Simulation summary

compound; space group; system; functional; total magnetic moment per atom [μ_B/atom]
ScTiIr; -; (001) film, about 8 Å thick, orientation given in the ordered crystal's axes, with lanthanum in place of the outermost scandium; DFT (PBEsol); 0.15
(11-20) Pd2NiAu surface; R-3m, No. 166; 5.5 Å slab; AM05; 0.35